First-principles data

triclinic SnGe2SiO8 in P-1 (+2% biaxial strain in the (001) plane) was studied in HSE06@PBE, where its calculated energy band gap equals 3.42 eV.